{"formula": "Cl-terminated m-HfO₂(1̄11) (9.2 Cl nm⁻²)", "case": "reaction HfBr* + 3 Cl* → Hf vacancy + HfCl3Br(g) at a top Hf atom (originally bonded to 4 O and 3 Cl), 1.31 nm² supercell", "xc": "RPBE//r2SCAN+rVV10", "remark": "not checked against measurements; includes the strain of a crowded layer; may include a rearrangement of the surface", "ΔE_des of the etch product [eV]": -0.64}
{"formula": "bare Ru(0001)", "case": "ordered monolayer of the sulfonic acid C12H26O3S (R-SO3H → RSO3* + ½ H2, R = dodecyl), 3.97 molecules per nm², 1 per cell", "xc": "rev-vdW-DF2", "remark": "this kind of calculation missed its lab check", "monolayer thickness d between the uppermost atoms of the uncoated substrate and of the molecules, neglecting H [angstrom]": 13.8}
{"formula": "w-AlN with 12.5% Si and 4.17% compensating vacancies on the cation sublattice", "case": "fully relaxed, single Al₄₀Si₆N₄₈ SQS, single domain", "xc": "r²SCAN", "remark": "the same calculation in r2SCAN+rVV10 missed its lab check", "piezoelectric strain coefficient d33 [pm/V]": 5.1, "piezoelectric strain coefficient d31 [pm/V]": -2.0, "piezoelectric strain coefficient d15 [pm/V]": -2.5, "film piezoelectric modulus d33,f under substrate clamping, along c [pm/V]": 3.99}
{"formula": "first transition state in the aqueous cleavage of the Hf-N bond of Hf(OH)3-NH2 (a cluster model of the oxidised surface of a nitride of Hf) by HF with H3O⁺", "case": "3 further explicit waters, etchant at 1 mol/L, its parts already together, a path on which the metal first binds the new group; at this point: Hf-F forms", "xc": "B3LYP-D4/C-PCM", "distance between the central Hf and the leaving N [angstrom]": 2.330, "imaginary frequency (absolute value) [cm-1]": 129, "internuclear distance of the nascent Hf–F bond [angstrom]": 2.954, "∠(incoming group···central atom–leaving group) [degrees]": 128}
{"formula": "amorphous InGaO_x (In/Ga = 1/2)", "case": "Ga atom (bonded to 6 O; 3.81 Å from the defect) at interstitial H (charge +1; as a hydroxyl; nearest metals Ga at 2.5 Å, Ga at 2.5 Å, Ga at 2.7 Å, Ga at 3.3 Å and Ga at 3.5 Å)", "xc": "HSE06 on r2SCAN geometries", "remark": "such values missed their lab check; a learned potential made the glass", "gallium-71 quadrupolar coupling C_Q [MHz]": -26.3}
{"formula": "4H-SiC", "case": "point defect Feᵢ, polytype 4H, defect charge +2, defect conc. 1E20/cm3, excl. free-carrier scattering", "xc": "HSE06 (partly with r2SCAN force constants) + T-matrix and Boltzmann transport", "remark": "the same calculation in r2SCAN missed its lab check on dopants that give free carriers; the defect's scattering is probably a little low", "mean defect-induced phonon scattering rate at 2 THz [ns⁻¹]": 0.33, "mean defect-induced phonon scattering rate at 3 THz [ns⁻¹]": 1.8, "mean defect-induced phonon scattering rate at 4 THz [ns⁻¹]": 6.3, "mean defect-induced phonon scattering rate at 6 THz [ns⁻¹]": 37, "mean defect-induced phonon scattering rate at 8 THz [ns⁻¹]": 110, "mean defect-induced phonon scattering rate at 12 THz [ns⁻¹]": 120}
{"formula": "the gas-phase dissociative ionization e⁻ + SiH2Cl2 → SiH2Cl⁺ + Cl + 2 e⁻", "xc": "r2SCAN-D4//ωB97X-D3(BJ)", "remark": "not checked against measurements", "thermodynamic threshold energy at 0 K [eV]": 12.65}
{"formula": "GaN", "sg": "P63mc", "case": "wurtzite structure, in shear on (11-22) along [-1-123], other stresses relaxed", "xc": "r²SCAN", "length of the most stretched Ga–N bond at 17.5% shear strain [angstrom]": 2.010, "length of the most stretched Ga–N bond at 21% shear strain [angstrom]": 2.022, "length of the most stretched Ga–N bond at 24.5% shear strain [angstrom]": 2.034, "length of the most stretched Ga–N bond at 28% shear strain [angstrom]": 2.044, "length of the most stretched Ga–N bond at 29.8% shear strain [angstrom]": 2.049, "length of the most stretched Ga–N bond at 31.5% shear strain [angstrom]": 2.052}